Formula; Symmetry; Method; Remark; Energy of mixing from BaLuCuS3 and BaLuAgS3 in the Cmcm structure [meV/atom]
Ba2Lu2CuAgS6; Amm2; HSE06 hybrid DFT; doubtful: it includes the strain energy of another functional's geometry; 1.138